DFT results

crystal	system	functional	remark	result
bare α-Al2O3(0001) slab	ordered monolayer of the alcohol C8H18O (R-OH → RO* + H*, R = octyl, H* on a surface anion), 2.56 molecules/nm², 1 per cell	optB88-vdW on rev-vdW-DF2 geometries	not checked against measurements	reaction energy per molecule relative to the uncoated surface and gas-phase molecules (negative = favorable) -2.60 eV
clean Rh(111)	ordered monolayer of the phosphonic acid C12H27O3P (R-PO(OH)2 → RPO3H* + ½ H2, R = dodecyl), 4.02 molecules/nm², 1 per cell	rev-vdW-DF2	not checked against measurements	reaction energy per molecule relative to the uncoated surface and gas-phase molecules (negative = favorable) -2.40 eV; ΔE_rxn per unit area (vs uncoated surface + gas, negative if exothermic) -9.6 eV/nm²; WF of the uncoated surface 5.46 eV
clean Cu(111)	ordered monolayer of the phosphonic acid C6H6F9O3P (R-PO(OH)2 → RPO3H* + ½ H2, R = 1H,1H,2H,2H-perfluorohexyl), 3.04 molecules/nm², 1 per cell	r²SCAN+rVV10 on rev-vdW-DF2 geometries	not checked against measurements	reaction energy per molecule relative to the uncoated surface and gas-phase molecules (negative = favorable) -2.01 eV; WF of the uncoated surface 4.94 eV
(100)-oriented silicon (2x1 reconstruction, each dimer atom passivated by one hydrogen atom)	ordered monolayer of the alkene C20H40 (Si-H* + R-CH=CH2 → Si-CH2CH2R*, R = octadecyl), 3.38 molecules/nm², 2 per cell	rev-vdW-DF2	not checked against measurements	reaction energy per molecule relative to the uncoated surface and gas-phase molecules (negative = favorable) -2.90 eV; ΔE_rxn per unit area (vs uncoated surface + gas, negative if exothermic) -9.8 eV/nm²
HfO2(-111) (monoclinic, clean surface)	ordered monolayer of the carboxylic acid C7H6O2 (R-COOH → RCOO* + H*, R = phenyl, H* on a surface anion), 2.29 molecules/nm², 1 per cell	optB88-vdW on rev-vdW-DF2 geometries	not checked against measurements	reaction energy per molecule relative to the uncoated surface and gas-phase molecules (negative = favorable) -2.89 eV
bare monoclinic WO3(001)	ordered monolayer of the phosphonic acid C11H25O4P (R-PO(OH)2 → RPO3H* + H*, R = 11-hydroxyundecyl, H* on a surface anion), 3.69 molecules per nm², 2 per cell	r²SCAN+rVV10 on rev-vdW-DF2 geometries	not checked against measurements; protons moved, so the layer isn't quite the equation's product	reaction energy per molecule relative to the uncoated surface and gas-phase molecules (negative = favorable) -2.95 eV
clean Ir(111)	ordered monolayer of the phosphonic acid C12H27O3P (R-PO(OH)2 → RPO3H* + ½ H2, R = dodecyl), 4.49 molecules/nm², 2 per cell	BEEF-vdW on rev-vdW-DF2 geometries	not checked against measurements; a thicker slab probably binds a little more strongly	reaction energy per molecule relative to the uncoated surface and gas-phase molecules (negative = favorable) -1.30 eV
bare (100)-oriented TiN surface	ordered monolayer of the phosphonic acid C12H27O3P (R-PO(OH)2 → RPO3* + H2, R = dodecyl), 3.2 molecules/nm², 2 per cell	r²SCAN+rVV10 on rev-vdW-DF2 geometries	not checked against measurements	reaction energy per molecule relative to the uncoated surface and gas-phase molecules (negative = favorable) -4.30 eV; WF of the uncoated surface 2.79 eV
clean anatase TiO2(101) surface	ordered monolayer of the phosphonic acid C4H11O3P (R-PO(OH)2 → RPO3H* + H*, R = butyl, H* on a surface anion), 5.17 molecules/nm², 2 per cell	BEEF-vdW on rev-vdW-DF2 geometries	not checked against measurements; protons moved, so the layer isn't quite the equation's product	reaction energy per molecule relative to the uncoated surface and gas-phase molecules (negative = favorable) -1.48 eV
clean Co(0001)	ordered monolayer of the thiol C2H6S (R-SH → RS* + ½ H2, R = ethyl), 5.44 molecules/nm², 2 per cell	BEEF-vdW on rev-vdW-DF2 geometries	not checked against measurements	reaction energy per molecule relative to the uncoated surface and gas-phase molecules (negative = favorable) -1.27 eV; WF of the uncoated surface 5.14 eV
bare (111)-oriented Cu2O surface	ordered monolayer of the phosphonic acid C11H25O4P (R-PO(OH)2 → RPO3H* + H*, R = 11-hydroxyundecyl, H* on a surface anion), 4.84 molecules/nm², 3 per cell	r²SCAN+rVV10 on rev-vdW-DF2 geometries	not checked against measurements; a non-stoichiometric surface may be more stable; not every molecule is bonded to the surface; protons moved, so the layer isn't quite the equation's product; includes a rearrangement of the surface	reaction energy per molecule relative to the uncoated surface and gas-phase molecules (negative = favorable) -3.09 eV
α-cristobalite SiO2(101) with 4.9 single silanols per nm²	ordered monolayer of the silanetriol C6H8O3Si (O-H* + R-Si(OH)3 → O-Si(OH)2R* + H2O, R = phenyl), 4.9 molecules per nm², 2 per cell	r²SCAN+rVV10 on rev-vdW-DF2 geometries	not checked against measurements; the silanes aren't cross-linked; includes a rearrangement of the surface	reaction energy per molecule relative to the uncoated surface and gas-phase molecules (negative = favorable) -0.95 eV